Calculated properties

## BaCu2EuGa4 (Amm2)
MACE-MPA-0 (machine-learned potential) results
G_Hill: 18.19 GPa
Young's modulus (Voigt–Reuss–Hill average): 47.76 GPa
highest Γ-point phonon frequency of the simulation cell: 197.3 cm-1
formation energy referenced to the Cmcm phases of BaCuGa2 and EuCuGa2: 29.32 meV/atom
Poisson's ratio (Hill): 0.313
polycrystalline longitudinal sound velocity: 3.183 km/s

## AsPSb2Si2Zn2 (C2)
HSE06 results
mean atomic volume: 23.7 Å3/atom

## Ta6Zn7 (R-3m)
LDA results
N(E) within ~0.4 eV of EF: 0.577 states/eV per atom

## IrMoTaTi (F-43m), (110) facet, slab thickness = 4.4 Å
r2SCAN results
work function: 4.40 eV

## YScInN3 (Pmmn), (010) surface, 9.4 Å film
HSE06 results
calculated E_gap: 2.27 eV

## PtRhY (C2/m)
r²SCAN+SOC results
N(E) within ~0.4 eV of EF: 0.698 states/eV per atom

## Mo3NiRu2 (P-6m2)
MACE-MPA-0 (machine-learned potential) results
remark: without LO-TO splitting
maximum zone-center phonon frequency (no LO-TO splitting): 174 cm-1

## FeGe3Mn5 (P63/mcm)
HSE03 results
N(E) within ~0.4 eV of EF: 0.343 states/eV per atom
spin polarization near EF: -47.24 %
largest local spin magnetic moment μ_spin: 3.568 Bohr magnetons

## IrNi5 (Amm2), neutral Ni vacancy (site 3 of 5), 36-atom cell, Ni-rich
PBEsol results
ΔEf: 1.54 eV

## La5NO2SeS3 (Cm)
PBEsol results
mean atomic volume: 21.8 Å3/atom

## Hf3Pd4Si4W (Pm)
HSE06 results
calculated E_gap: 0.00 eV

## BaCoGe (P4/nmm)
PBEsol results
lattice constant a: 3.991 Å
c: 9.719 Å
density: 5.770 g/cc
mean NN distance: 2.635 Å
separation of the closest pair of atoms: 2.322 Å